{"formula": "SiH2N(C(CH3)(NCH3))(CH3) adsorbed on Si-terminated IrSi(011) (axes b < a < c)", "xc": "rev-vdW-DF2", "remark": "this method missed its lab check", "formation energy (against CH4(g), NH3(g), SiH4(g) and H2(g)) [eV]": 1.15}